First-principles data

r2SCAN on r2SCAN+rVV10 geometries predicts that a surface Si atom (bonded to H and 3 N; 0.5 Å above the adsorbate-free surface's top heavy atom) beside reacted SiH4 (split into SiH3 (on N) and H (on Si)) on bare β-Si<sub>3</sub>N<sub>4</sub> (10-10) surface (coverage 0.76 per nm²) (remark: other products may be lower) has an initial-state Bader charge of Si (no core hole) of 3.00 e and a Bader charge of Si with the core hole (hole charge included) of 2.78 e. DFT (r2SCAN) gives a defect pair of a Ta dopant on a Zr site and a Si dopant on a Zr site in monoclinic zirconia (charge -1, atom: Si with 3 O at 1.74 to 1.79 Å, part of the defect) a ground-state partial charge on silicon from Bader analysis of 1.94 e. r2SCAN on r2SCAN+rVV10 geometries gives a Si atom (bonded to N and 3 C) of intact adsorbed SiMe3(NMe2) on hydroxylated wz-ZnO(0001) (5.6 μ-OH nm⁻²) (coverage 0.92 per nm²) (remark: the slab has an unscreened polarization field; a bond of the surface opens) an initial-state Bader charge of Si (no core hole) of 2.85 e, a Bader charge of Si with the core hole (hole charge included) of 2.06 e and a gain in QTAIM electron population of the adsorbate due to the core hole (exaggerates the charge transfer) of 0.13. r2SCAN on r2SCAN+rVV10 geometries predicts that a Si atom (in Cl5Si2; bonded to 3 Cl and Si) of the adsorbed product of the step O-H* + Si2Cl6 → O-Si(SiCl3)Cl2* + HCl (SiCl3 = trichlorosilyl) on GaAs(110) with coadsorbed OH and H, one on each first-layer Ga and As atom, respectively (coverage 0.74 per nm²) (remark: the surface is metastable, as it has a lower form; the product may have lower forms) has an initial-state Bader charge of Si (no core hole) of 1.96 e, a Bader charge of Si with the core hole (hole charge included) of 1.35 e and a gain in QTAIM electron population of the adsorbate due to the core hole (exaggerates the charge transfer) of 0.11. DFT (r2SCAN) predicts that Si migration by the interstitial mechanism in VN (P-6m2) has a silicon Bader net charge in the minimum-energy state of 1.82 e, a Si magnetic moment in the lowest-energy configuration of 0 μB, a relaxation volume in the lowest-energy state of 15.0 Å^3 and a minimum Si-N distance in the ground state of 1.69 Å. r2SCAN on r2SCAN+rVV10 geometries predicts that a surface Si atom (bonded to 3 Si, and to N of the adsorbate; 0.3 Å below the adsorbate-free surface's top heavy atom) beside reacted Ta(NtBu)(NEt2)3 (split into C12H29N3Ta (on Si) and C4H10N (on Si)) on bare Si(100) in the p(2×2) buckled-dimer reconstruction (coverage 0.42 per nm²) (remark: other products may be lower) has an initial-state Bader charge of Si (no core hole) of 0.48 e and a Bader charge of Si with the core hole (hole charge included) of -0.32 e. r2SCAN on r2SCAN+rVV10 geometries predicts that a surface Si atom (bonded to 4 Ni and Si, and to Cl of the adsorbate; level with the adsorbate-free surface's top heavy atom) beside intact adsorbed GaCl3 on pristine NiSi(010) in the Pnma setting with b as the smallest lattice parameter (coverage 0.89 per nm²) (remark: the thin slab distorts; the surface is metastable, as it has a lower form; partly dissociated, with a bond stretched by over 18%; at best metastable, as a reacted form is lower) has an initial-state Bader charge of Si (no core hole) of 0.72 e and a Bader charge of Si with the core hole (hole charge included) of -0.05 e. r2SCAN on r2SCAN+rVV10 geometries gives a Si atom (bonded to H and 3 C) of intact adsorbed SiHMe3 on amorphous Al2O3 with 7.2 F per nm² (coverage 0.90 per nm²) (remark: one small patch, and a learned potential made the glass; the surface is metastable, as it has a lower form) an initial-state Bader charge of Si (no core hole) of 2.75 e, a Bader charge of Si with the core hole (hole charge included) of 1.79 e and a gain in QTAIM electron population of the adsorbate due to the core hole (exaggerates the charge transfer) of 0.09. r2SCAN on r2SCAN+rVV10 geometries gives a surface Si atom (bonded to O, Si and Ge, and to O of the adsorbate; 1.4 Å below the adsorbate-free surface's top heavy atom) beside reacted RuO4 (split into O2Ru (on Ge and Si), O (on Si) and O (on Ge and Si)) on Si0.5Ge0.5(100), with OH on each dimer's Si and H on its Ge, on alternate sides of the row (coverage 0.82 per nm²) (remark: one random arrangement of the alloy; other products may be lower) an initial-state Bader charge of Si (no core hole) of 1.89 e and a Bader charge of Si with the core hole (hole charge included) of 1.21 e. r2SCAN on r2SCAN+rVV10 geometries predicts that a Si atom (bonded to N and 3 C) of intact adsorbed trimethyl(pyrrolidino)silane on adsorbate-free W (110) facet (coverage 0.88 per nm²) has an initial-state Bader charge of Si (no core hole) of 2.84 e. DFT (r2SCAN) predicts that Sc on Al's site next to Si on Al's site in wurtzite AlN (P63mc) (charge +1, atom: Si with 4 N at 1.75 to 1.78 Å, part of the defect) has a ground-state partial charge on silicon from Bader analysis of 3.02 e. DFT (r2SCAN) predicts that Si diffusing interstitially in molybdenum phosphide (MoP) (P-6m2) has a Q<sub>B</sub>(Si, TS) from Bader charge analysis of 1.39 e, a magnetic moment of Si at the transition state of 0 μB, a saddle-point relaxation volume of 16.7 Å^3, a d<sub>min</sub>(Si-P) at the TS of 2.22 Å and a d<sub>min</sub>(Si-Mo) at the TS of 2.29 Å. r2SCAN on r2SCAN+rVV10 geometries predicts that a Si atom (in C5H12CuSi; bonded to 4 C) of the adsorbed product of the step O-H* + Cu(hfac)(vtms) → O-Cu(vtms)* + Hhfac (vtms = vinyltrimethylsilane) on hydroxylated (-111) surface of monoclinic HfO<sub>2</sub> with 2.3 terminal and 2.3 bridging OH groups per nm² (coverage 0.76 per nm²) (remark: the product may have lower forms) has an initial-state Bader charge of Si (no core hole) of 2.79 e, a Bader charge of Si with the core hole (hole charge included) of 1.85 e and a gain in QTAIM electron population of the adsorbate due to the core hole (exaggerates the charge transfer) of 0.13.